Simulation summary

Hg<sub>4</sub>Mg<sub>2</sub>Se<sub>5</sub>S (Cm, monoclinic), (100) biaxial strain, ε = +1.5% by BEEF-vdW -> elastic strain energy 2.392 meV per atom, average in-plane normal stress (+ tensile, − compressive) 0.873 GPa
rock-salt sodium fluoride (Fm-3m, cubic), ε<sub>biax</sub> = +3% in the (111) plane, all other strains zero by PET-OMat-S+D3(BJ) (machine-learned potential) -> elastic strain energy 7.652 meV per atom, average in-plane normal stress (+ tensile, − compressive) 3.131 GPa
Mg<sub>2</sub>SrP<sub>2</sub> (P-3m1, trigonal), uniaxially strained by +0.8% along [0001] by DFT-LDA -> elastic strain energy 0.420 meV per atom, σ<sub>uniaxial</sub> (tensile > 0) 0.763 GPa
chalcopyrite silver gallium diselenide (I-42d, tetragonal), under uniaxial strain of +2.4% in the [110] direction, other dimensions fixed by DFT (r2SCAN) -> elastic strain energy 3.906 meV per atom, σ<sub>uniaxial</sub> (tensile > 0) 2.053 GPa
gamma′-Co<sub>3</sub>Ti, (001) biaxial strain, ε = -0.75% by MEAM (force field) -> elastic strain energy 1.197 meV per atom, average in-plane normal stress (+ tensile, − compressive) -2.193 GPa
Sn<sub>2</sub>InNi<sub>3</sub> (P6/mmm, hexagonal), (0001) biaxial strain, ε = -3% by PET-OMat-S (machine-learned potential) -> elastic strain energy 25.11 meV per atom, average in-plane normal stress (+ tensile, − compressive) -8.119 GPa
CuAu-ordered CuInS2 (P-4m2), +3% biaxial strain in the (100) plane by DFT-LDA -> elastic strain energy 14.94 meV per atom, average in-plane normal stress (+ tensile, − compressive) 4.004 GPa
wurtzite MgSe (P63mc), -3% biaxial strain in the (10-10) plane by PBEsol+D3(BJ)+SOC -> elastic strain energy 8.169 meV per atom, average in-plane normal stress (+ tensile, − compressive) -1.663 GPa
K4SiGeP4 (I222), +2% uniaxial strain along [001] by DFT (PBEsol) -> elastic strain energy 1.292 meV per atom, σ<sub>uniaxial</sub> (tensile > 0) 0.744 GPa
stannite-type AZTS, (110) biaxial strain, ε = -0.5% by PET-OMAD-S (machine-learned potential) -> elastic strain energy 0.327 meV per atom, average in-plane normal stress (+ tensile, − compressive) -0.492 GPa
zinc-blende CdSe (F-43m), -1.6% uniaxial strain along [111] by WC -> elastic strain energy 1.676 meV per atom, σ<sub>uniaxial</sub> (tensile > 0) -0.897 GPa
InGa5As6 (P31m), -1.5% uniaxial strain along [11-20] by DFT (r2SCAN) -> elastic strain energy 1.913 meV per atom, σ<sub>uniaxial</sub> (tensile > 0) -1.728 GPa
ordered MgSe<sub>0.5</sub>Te<sub>0.5</sub> (I-42d, tetragonal), (001) biaxial strain, ε = -1.2% by MACE-MPA-0 (machine-learned potential) -> elastic strain energy 1.179 meV per atom, average in-plane normal stress (+ tensile, − compressive) -0.526 GPa
alpha-lithia, uniaxially strained by +0.5% along [001] by PBEsol+D3(BJ) -> elastic strain energy 0.123 meV per atom, σ<sub>uniaxial</sub> (tensile > 0) 1.015 GPa
ordered Mg<sub>0.5</sub>Hg<sub>0.5</sub>S (R-3m, rhombohedral), (0001) biaxial strain, ε = +1% by DFT-LDA -> elastic strain energy 0.875 meV per atom, average in-plane normal stress (+ tensile, − compressive) 0.724 GPa
AlIn<sub>3</sub>NSb<sub>3</sub> (Amm2, orthorhombic), +1.5% [010]/[001] shear strain by PET-OMAD-S (machine-learned potential) -> elastic strain energy 0.346 meV per atom, τ<sub>shear</sub> 0.300 GPa
ordered Cd<sub>0.5</sub>Hg<sub>0.25</sub>Zn<sub>0.25</sub>Se<sub>0.75</sub>S<sub>0.25</sub> (Pmm2, orthorhombic), (001) biaxial strain, ε = +1.2% by SCAN+rVV10 -> elastic strain energy 1.065 meV per atom, average in-plane normal stress (+ tensile, − compressive) 0.566 GPa
Mg2STe (R3m), +1.5% shear strain between [1-100] and [0001] by DFT (r2SCAN) -> elastic strain energy 0.254 meV per atom, τ<sub>shear</sub> 0.196 GPa
BiSbSeTe<sub>2</sub> (P2/m, monoclinic), uniaxially strained by -1.5% along [010] by r2SCAN+rVV10 -> elastic strain energy 1.414 meV per atom, σ<sub>uniaxial</sub> (tensile > 0) -0.953 GPa
CaC2-type barium dioxide, uniaxially strained by +0.75% along [001] by MACE-MPA-0 (machine-learned potential) -> elastic strain energy 0.353 meV per atom, σ<sub>uniaxial</sub> (tensile > 0) 0.847 GPa
ordered Sn<sub>0.25</sub>Ge<sub>0.75</sub>S<sub>0.5</sub>Se<sub>0.5</sub> (R3m, rhombohedral), (0001) biaxial strain, ε = -1.5% by DFT (r2SCAN) (remark: doubtful: it relaxed to a cell whose proportions differ from the given one's by over 8%) -> elastic strain energy 1.500 meV per atom, average in-plane normal stress (+ tensile, − compressive) -0.544 GPa
ordered Mg<sub>0.5</sub>Zn<sub>0.5</sub>S<sub>0.75</sub>Se<sub>0.25</sub> (Pm, monoclinic), under uniaxial strain of +1.6% in the [010] direction, other dimensions fixed by PBEsol+D3(BJ) -> elastic strain energy 1.614 meV per atom, σ<sub>uniaxial</sub> (tensile > 0) 1.571 GPa
ordered Hf<sub>0.5</sub>Zr<sub>0.5</sub>O<sub>2</sub> (Cmmm, orthorhombic), ε<sub>biax</sub> = +1.5% in the (100) plane, all other strains zero by PET-MAD-S 1.6 (machine-learned potential) -> elastic strain energy 10.06 meV per atom, average in-plane normal stress (+ tensile, − compressive) 8.194 GPa
ordered In<sub>0.2</sub>Ga<sub>0.2</sub>Al<sub>0.6</sub>P (Imm2, orthorhombic), (001) biaxial strain, ε = +0.5% by MACE-MPA-0+D3(BJ) (machine-learned potential) -> elastic strain energy 0.346 meV per atom, average in-plane normal stress (+ tensile, − compressive) 0.522 GPa
CuCsC<sub>2</sub> (P4<sub>2</sub>/mmc, tetragonal), uniaxially strained by +1.5% along [110] by PET-OMAD-S (machine-learned potential) -> elastic strain energy 0.053 meV per atom, σ<sub>uniaxial</sub> (tensile > 0) 0.060 GPa
trigonal barium silicide (P-3m1, trigonal), (0001) biaxial strain, ε = -1.5% by PET-OMAD-S (machine-learned potential) -> elastic strain energy 3.744 meV per atom, average in-plane normal stress (+ tensile, − compressive) -1.593 GPa
ordered InTa<sub>0.5</sub>Nb<sub>0.5</sub>O<sub>4</sub> (P2, monoclinic), ε<sub>biax</sub> = +1.5% in the (010) plane, all other strains zero by DFT (r2SCAN) -> elastic strain energy 7.310 meV per atom, average in-plane normal stress (+ tensile, − compressive) 6.261 GPa
NbLaCa<sub>2</sub>O<sub>6</sub> (R3, rhombohedral), (0001) biaxial strain, ε = +2% by r2SCAN+rVV10 -> elastic strain energy 8.786 meV per atom, average in-plane normal stress (+ tensile, − compressive) 4.885 GPa
ordered In<sub>0.25</sub>Al<sub>0.5</sub>Ga<sub>0.25</sub>As<sub>0.5</sub>Sb<sub>0.5</sub> (Pm, monoclinic), (010) biaxial strain, ε = -1.5% by MS0 -> elastic strain energy 7.287 meV per atom, average in-plane normal stress (+ tensile, − compressive) -1.987 GPa
Pb<sub>3</sub>Sn<sub>3</sub>S<sub>2</sub>Se<sub>4</sub> (C2, monoclinic), ε<sub>biax</sub> = +1% in the (010) plane, all other strains zero by DFT (PBEsol) -> elastic strain energy 2.115 meV per atom, average in-plane normal stress (+ tensile, − compressive) 1.251 GPa
BeZn3S2Se2 (Cmm2), +1% biaxial strain in the (001) plane by DFT (r2SCAN) -> elastic strain energy 1.243 meV per atom, average in-plane normal stress (+ tensile, − compressive) 1.000 GPa
wurtzite InN (P63mc), +3.6% shear strain between [1-100] and [11-20] by PET-OMAD-S+D3(BJ) (machine-learned potential) -> elastic strain energy 2.912 meV per atom, τ<sub>shear</sub> 1.709 GPa